First-principles data

MACE-MPA-0 (machine-learned potential) run on CoPd2Pt (Cm, monoclinic) finished: bulk modulus B = 190 GPa